clean C54-TiSi2(001), Si atom (in CH3Cl2Si; bonded to C and 2 Cl, and to Si of the surface) of reacted SiMeCl3 (split into CH3Cl2Si (on Si and Ti) and Cl (on Ti)), areal coverage of 0.64 per square nanometer / r2SCAN ΔSCF on r2SCAN+rVV10 geometries (remark: not checked against measurements; the thin slab distorts; the surface is metastable, as it has a lower form; other products may be lower) / core-level Si 2p3/2 binding-energy shift (relative to Si bonded to C and 3 Cl in gaseous SiMeCl3, after adding the adsorbate-free surface's work function): -3.67 eV / initial-state part of the Si 2p3/2 shift (relative to Si bonded to C and 3 Cl in gaseous SiMeCl3, after adding the adsorbate-free surface's work function): -0.88 eV / final-state (screening) part of the Si 2p3/2 shift (relative to Si bonded to C and 3 Cl in gaseous SiMeCl3, after adding the adsorbate-free surface's work function): -2.79 eV
bare β-Si3N4(0001), Si atom (in Cl4Si2; bonded to 3 Cl and Si, and to N of the surface) of reacted Si2Cl6 (split into Cl4Si2 (on N and Si) and 2 × Cl (on Si)), coverage 0.67 per nm² / r2SCAN ΔSCF on r2SCAN+rVV10 geometries (remark: not checked against measurements; the surface is metastable, as it has a lower form; other products may be lower) / BE(Si 2p3/2) − BE(Si 2p3/2, Si bonded to 3 Cl and Si in Si2Cl6 gas): -0.73 eV / Si 2p3/2 chemical shift in the initial-state approximation, referenced to silicon bonded to 3 Cl and one Si in the free Si2Cl6 molecule: 0.64 eV / final-state contribution to the Si 2p3/2 core-level shift relative to Si bonded to 3 Cl and Si in gas-phase Si2Cl6: -1.37 eV
fluorinated monoclinic HfO2(001) with 7.6 × 10¹⁴ bridging F atoms/cm², Si atom (bonded to 3 H and Si; 2.1 Å above the adsorbate-free surface's top heavy atom) of intact adsorbed Si2H6, areal coverage of 0.95 per square nanometer / r2SCAN ΔSCF on r2SCAN+rVV10 geometries (remark: not checked against measurements; one of several forms of this termination; the surface is metastable, as it has a lower form) / BE(Si 2p3/2) − BE(Si 2p3/2, Si bonded to 3 H and Si in Si2H6 gas): -0.30 eV / Si 2p3/2 chemical shift in the initial-state approximation, referenced to silicon bonded to 3 H and one Si in the free Si2H6 molecule: 0.90 eV / final-state contribution to the Si 2p3/2 core-level shift relative to Si bonded to 3 H and Si in gas-phase Si2H6: -1.20 eV
(0001) face of wurtzite-structure ZnO after hydroxylation, carrying 5.6 OH bridges per nm², Si atom (bonded to 2 H and 2 Cl, and to O of the surface) of intact adsorbed SiH2Cl2, areal coverage of 0.92 per square nanometer / HSE06 ΔSCF on r2SCAN+rVV10 geometries (remark: not checked against measurements; the slab has an unscreened polarization field; at best metastable, as a reacted form is lower; a bond of the surface opens) / binding-energy shift ΔE_B of the Si 2p3/2 level from that of Si bound to 2 H and 2 Cl in gaseous SiH2Cl2: -3.48 eV